Computed values

Q: What does HSE06 give for a pair made of substitutional Ga on the Si site and substitutional Sn on the Si site in alpha-quartz SiO2 in #154 (charge 0, spin 1/2, about C1 symmetry, nucleus: Si with 4 O at 1.59 to 1.62 Å, 3.34 Å from the atom with the most spin) (remark: the isotropic part lacks core polarization)?
A: The ²⁹Si A-tensor principal component of least magnitude is 0.09 MHz, the ²⁹Si principal hyperfine coupling constant (intermediate in magnitude) is 1.22 MHz and the ²⁹Si A-tensor eigenvalue of greatest magnitude is 1.32 MHz.

Task: estimate the LAK on r2SCAN geometries result for a Ga atom (bonded to 4 O; 3.38 Å from the defect) at an O vacancy holding one H (charge +1; as H on metal; the missing O was bonded to 2 In and 1 Ga; nearest metals In at 1.9 Å, In at 2.1 Å, Ga at 2.7 Å, Ga at 3.1 Å and Ga at 3.4 Å) in amorphous InGaZnO_x (In/Ga/Zn molar ratio 3/2/1) (remark: such values missed their lab check; a learned potential made the glass; the sign means little, as η is near 1).
Answer: gallium-71 quadrupolar coupling C_Q 19.6 MHz

Task: estimate the r2SCAN+rVV10 with HSE06 band edges + a polaron self-interaction correction result for substitutional P on the Te site in ordered Mg0.75Cd0.25Te in #215 (alloy with ordered site occupancies, growth conditions best suited to forming the defect, μ_P − μ_P(elemental) = -0.19 eV, μ_Te − μ_Te(elemental) = -0.83 eV) (remark: not checked against measurements).
Answer: defect formation energy ΔH_D,q (q = 0, E_F = E_V) 1.46 eV

Q: What does harmonic transition-state theory on rev-vdW-DF2 give for the reaction CH3CH2I* → C2H5* + I* on Ir(111) precovered with 1.9 (MeCp) per nm² (1.61 nm² cell) (remark: this method missed its lab check on clean surfaces' barriers; further bonds break past the saddle)?
A: The log₁₀ of the forward rate constant k_f (s⁻¹) at 200 °C is 9.7, the log₁₀ of the forward rate constant k_f (s⁻¹) at 300 °C is 10.3, the log₁₀ of the forward rate constant k_f (s⁻¹) at 400 °C is 10.7 and the log10 of the reverse rate coefficient in s⁻¹ per surface site at 300 °C, for unit coverages of the reacting species is -0.2.